compound, system, functional, result
exchange reaction RhH(CO)₄(g) + Zn(C₂H₅)₂(g) → Rh(C₂H₅)(CO)₄(g) + ZnH(C₂H₅)(g), -, ωB97X-D3(BJ), Rh-C distance (new bond in the first product) 2.14 Å; Rh-C Mayer bond order (new bond in the first product) 0.86; Hirshfeld charge on the Rh in the first product 0.21 e; Zn-H distance (new bond in the second product) 1.54 Å; Zn-H Mayer bond order (new bond in the second product) 0.94; Hirshfeld charge on the Zn in the second product 0.41 e
transition state of the gas-phase protolysis Rh(EtCp)(CO)2 + CH3SH → Rh(CH3S)(CO)2 + EtCpH, singlet path; EtCpH: 1-ethylcyclopentadiene, ωB97X-D3(BJ), Rh-C distance (breaking bond) 2.33 Å; Rh-C Mayer bond order (breaking bond) 0.61; H-S distance (breaking bond) 1.66 Å; H-S Mayer bond order (breaking bond) 0.46; Rh-S distance (forming bond) 2.34 Å; Rh-S Mayer bond order (forming bond) 0.68